[DFT (PBEsol)] orthorhombic TiMn₂B₄ (space group Immm, #71): mean surface energy of the equilibrium morphology = 3.166 J m-2, flatness of the equilibrium crystal habit = 1.01, particle elongation (Gibbs–Wulff construction) = 1.04, degree of sphericity of the equilibrium crystal habit = 0.92, E_form (5 nm NP) = -0.520 eV/atom
[r2SCAN+rVV10] ZrGeO4 (space group I41/a): D_calc = 6.04 g/cm³, ΔE vs. competing phases = -12 meV/atom, atomization energy per atom = 6.42 eV/atom
[r2SCAN meta-GGA] Dy3OsSi3 (space group C2/m): D_calc = 8.98 g/cm³, ΔE vs. competing phases = 1 meV/atom, D(E_F) = 0.44 per eV per atom
[HSE06 hybrid DFT] trigonal SrGe₄O₉ (space group P321, #150): calculated band gap = 5.22 eV
[r2SCAN+rVV10] cubic antiperovskite Ca₃BiN: m*_DOS,e = 0.50 m_0, hole DOS mass = 0.52 m_0, smallest vertical gap to the next band up among states near the conduction band edge = 0.00 eV, lightest principal electron mass = 0.27 m_0, heaviest principal electron mass = 0.27 m_0, splitting between the spin-up and spin-down conduction band minima = 0.00 eV
[r2SCAN meta-GGA] stannite AZTS: volume per atom = 22.9 Å^3/atom
[r2SCAN meta-GGA] monoclinic Hf₁₅CdGe₁₆ (space group Cm, #8): volume per atom = 18.3 Å^3/atom
[RPBE] (001) tetragonal Ta₅W₃ surface (space group P4/mmm, #123), slab: large: DFT-RPBE adsorption energy E_ads of H = -0.74 eV, DFT-RPBE adsorption energy E_ads of N = -2.58 eV, RPBE adsorption energy of H relative to that of N = 1.847 eV
[G0W0 with spin-orbit coupling] RbPt2S3 (space group R-3m): calculated band gap = 2.15 eV
[r2SCAN, against HSE06's band edges] orthorhombic perovskite calcium zirconium oxide, Li interstitial: donor level below the CBM = 0.16 eV, ionization energy of the deepest defect level, measured from the nearer band edge = 0.16 eV
[r2SCAN meta-GGA] trigonal LaRhTeO₆ (space group P3̄1c, #163): formation energy per atom = -1.91 eV/atom
[r2SCAN+U] monoclinic K₂Co₃V₂O₈(OH)₂ (space group C2/m, #12): compression modulus = 70 GPa